At the ωB97M-V/SMD//B3LYP-D4 with no outer waters level, [Zr(OH)(H2O)6]³⁺ in aqueous solution (pentagonal bipyramidal, singlet) shows a Wiberg bond index (WBI) between Zr and the hydroxo ligand of 1.22, a WBI_min(Zr–OH2) of 0.34 and a max Wiberg BO for Zr–aqua bonds of 0.40.